At the r2SCAN+rVV10 level, C<sub>6</sub>H<sub>10</sub>N<sub>3</sub>O<sub>6</sub>PZn [#2] shows an elastic constant (C24) of 3.2 GPa, an elastic constant (C25) of -0.4 GPa, an elastic constant (C26) of -11.0 GPa, an elastic constant (C34) of 2.5 GPa, an elastic constant (C35) of 1.5 GPa and an elastic constant (C36) of 0.2 GPa.

According to r²SCAN, Pt<sub>4</sub>SrB<sub>4</sub> [#87] has an elastic constant (C11) of 269 GPa, an elastic constant (C12) of 159 GPa, an elastic constant (C13) of 143 GPa, an elastic constant (C33) of 219 GPa, an elastic constant (C44) of 21.2 GPa and an elastic constant (C66) of 48.9 GPa.

At the r²SCAN level, SnCoDy [#62] shows an elastic constant (C44) of 59.5 GPa, an elastic constant (C55) of 54.6 GPa and an elastic constant (C66) of 56.7 GPa.

At the r2SCAN+U level, Pt<sub>2</sub>PdFeO<sub>6</sub> [#65] shows an elastic constant (C11) of 351 GPa, an elastic constant (C12) of 157 GPa, an elastic constant (C13) of 126 GPa, an elastic constant (C22) of 363 GPa, an elastic constant (C23) of 153 GPa and an elastic constant (C33) of 355 GPa.

At the r2SCAN+rVV10 level, BaAu2GeSe3S [P1] shows an elastic constant (C45) of -0.6 GPa, an elastic constant (C46) of -0.4 GPa and an elastic constant (C56) of 2.2 GPa.

According to r²SCAN, Sc6P2O [P21/c] has an elastic constant (C11) of 156 GPa, an elastic constant (C12) of 63.3 GPa, an elastic constant (C13) of 43.7 GPa, an elastic constant (C22) of 179 GPa, an elastic constant (C23) of 75.7 GPa and an elastic constant (C33) of 169 GPa.

At the r²SCAN level, AgCu<sub>5</sub> [#47] shows an elastic constant (C44) of 86.2 GPa, an elastic constant (C55) of 37.6 GPa and an elastic constant (C66) of 82.3 GPa.

At the r²SCAN level, half-Heusler RuZrSb shows an elastic constant (C11) of 230 GPa, an elastic constant (C12) of 107 GPa and an elastic constant (C44) of 42.7 GPa.

According to r²SCAN, ordered Ba<sub>0.5</sub>Ca<sub>0.5</sub>O [#62] has an elastic constant (C44) of 25.4 GPa, an elastic constant (C55) of 43.9 GPa and an elastic constant (C66) of 31.0 GPa.

At the r2SCAN+rVV10 level, C10H22Cl2CuN2 [C2] shows an elastic constant (C11) of 22.0 GPa, an elastic constant (C12) of 8.6 GPa, an elastic constant (C13) of 13.8 GPa, an elastic constant (C22) of 42.7 GPa, an elastic constant (C23) of 3.4 GPa and an elastic constant (C33) of 29.3 GPa.

According to r2SCAN+rVV10, PdBa<sub>2</sub>Se [#63] has an elastic constant (C44) of 17.7 GPa, an elastic constant (C55) of 31.8 GPa and an elastic constant (C66) of 12.8 GPa.

According to r2SCAN+U, V<sub>5</sub>MgO<sub>10</sub> [#1] has an elastic constant (C44) of 95.4 GPa, an elastic constant (C55) of 76.1 GPa, an elastic constant (C66) of 43.9 GPa, an elastic constant (C14) of 8.5 GPa, an elastic constant (C15) of 2.6 GPa and an elastic constant (C16) of -11.4 GPa.

At the r2SCAN+rVV10 level, In<sub>2</sub>Zn<sub>2</sub>Se<sub>5</sub> [#160] shows an elastic constant (C11) of 90.4 GPa, an elastic constant (C12) of 40.3 GPa, an elastic constant (C13) of 30.5 GPa, an elastic constant (C33) of 85.9 GPa, an elastic constant (C44) of 12.9 GPa and an elastic constant (C14) of 0.4 GPa.

At the r²SCAN level, Pt<sub>3</sub>MnCa<sub>2</sub> [#166] shows an elastic constant (C11) of 209 GPa, an elastic constant (C12) of 78.6 GPa, an elastic constant (C13) of 68.2 GPa, an elastic constant (C33) of 210 GPa, an elastic constant (C44) of 40.2 GPa and an elastic constant (C14) of 6.6 GPa.

At the r²SCAN level, FeMn<sub>3</sub>P<sub>4</sub> [#6] shows an elastic constant (C46) of -0.1 GPa.

At the r²SCAN level, CsC<sub>3</sub>ON<sub>3</sub> [#14] shows an elastic constant (C46) of 0.8 GPa.